DFT-HSE06 predicts that MgGeF$_{6}$·6H$_{2}$O (P2$_{1}$/c, monoclinic) has a calculated band gap E$_{g}$ of 7.22 eV.
r²SCAN+rVV10 gives Tl$_{3}$GeF$_{7}$ (Cm, monoclinic) a m$_{h}$* along c of 0.82 mₑ, an effective mass of holes in the b direction of 1.7 mₑ and an effective mass of holes normal to the (100) plane of 17 mₑ.
r²SCAN+rVV10 gives C$_{12}$H$_{24}$CoN$_{18}$O$_{10}$ (P$\bar{1}$, triclinic) an average volume per atom of 9.6 Å³ per atom.
r²SCAN+rVV10 gives lead indium bromide (PbIn$_{2}$Br$_{4}$) (C2/m, monoclinic) an avg. Bader charge (Pb) of 1.19 e, an avg. Bader charge (In) of 0.72 e and an avg. Bader charge (Br) of -0.66 e.
DFT-r2SCAN predicts that the 193Ir Mössbauer parameters of Ta$_{4}$Ir$_{5}$Al intermetallic (Pmmm, orthorhombic) has a ⟨δ⟩ relative to Ir metal of 0.75 mm/s.
DFT-r2SCAN predicts that lithium calcium chromium nitride (Li$_{4}$Ca$_{3}$Cr$_{2}$N$_{6}$) (C2/m, monoclinic) has a N_3d(E$_{F}$) of Ca in states/(eV·Ca atom) of 0.031, a N_3d(E$_{F}$) of Cr in states/(eV·Cr atom) of 0.25 and a N_2p(E$_{F}$) of N in states/(eV·N atom) of 0.052.
DFT-r2SCAN predicts that V$_{2}$Ni$_{3}$Ga intermetallic (Cmmm, orthorhombic) has a magnitude of e²qQ/h at the Ga site of 16.1 MHz and a highest NQR transition frequency for Ga of 8.15 MHz.
DFT-r2SCAN predicts that Zr$_{2}$ZnGa$_{3}$ intermetallic (R$\bar{3}$m, rhombohedral) has a nearest-neighbour bond length d(Zn–Ga) of 2.60 angstrom and a nearest-neighbour bond length d(Zr–Ga) of 3.04 angstrom.
DFT-r2SCAN predicts that RhPt$_{4}$Cu$_{3}$ intermetallic (I4/mmm, tetragonal) has a bandgap calculated with spin–orbit coupling (SOC) of 0.00 eV.
DFT-r2SCAN predicts that YbRhIn4 (Pmma) has a bare Drude plasma energy of 3.20 eV, a smallest eigenvalue of the unscreened plasma frequency tensor of 2.95 eV, a lowest plasmon frequency of 12.59 eV, a −Re(ε)/Im(ε) at a wavelength of 633 nm of 0.07, a solar absorptance α$_{s}$ (opaque) of 40 % and a T$_{vis}$ of a 10 nm film of 14 %.
DFT-r2SCAN predicts that AgPdAs2O7 (C2) has an elastic stiffness C46 of -15.8 GPa.
DFT-r2SCAN predicts that ordered Hf$_{0.5}$Zr$_{1.5}$SnC (P3m1, trigonal) has a K$_{0}$ of 139 GPa.